Simulation summary

| formula | space group | functional | remark | result |
|---|---|---|---|---|
| Cu₁₆Ga₁₅WSe₂₄S₈ | P1, no. 1 | r2SCAN | the magnetic order is undecided | maximum on-site magnetic moment 0.49 μ_B; magnetisation μ_0M 0.01 T; energy of the lowest non-ferromagnetic order relative to the ferromagnetic state 0.0 meV per magnetic atom |
| GdCuSb₂ | P4/nmm, no. 129 | r2SCAN | - | maximum on-site magnetic moment 7.08 μ_B; magnetisation μ_0M 0.00 T; abs(P(E_F)) 0.00 %; energy of the lowest non-ferromagnetic order relative to the ferromagnetic state -4 meV per magnetic atom |
| B2 ZrCo | Pm3̄m, no. 221 | r2SCAN | - | maximum on-site magnetic moment 1.50 μ_B; magnetisation μ_0M 0.35 T; abs(P(E_F)) 56 %; energy of the lowest non-ferromagnetic order relative to the ferromagnetic state 16.9 meV per magnetic atom |
| GdV2O4 | I41/amd | r²SCAN+rVV10 | the magnetic order is undecided | maximum on-site magnetic moment 6.82 μ_B; magnetisation μ_0M 0.00 T; abs(P(E_F)) 0.00 %; energy of the lowest non-ferromagnetic order relative to the ferromagnetic state -66 meV per magnetic atom |